DFT results

CdGe2Cl6 in P-3m1 was studied in rVV10, where its electron band mass equals 0.47 m_e.
MgCd3Se4 in Amm2 (+3% [100] uniaxial strain) was studied in revPBE, where its electron band mass equals 0.10 m_e.
Within GLLB-SC, As2Te2ClI in P3m1 is found to have an electron band mass of 0.24 m_e.
W3MoTe8 in P-6m2 was studied in DFT (PBEsol), where its electron band mass equals 0.48 m_e.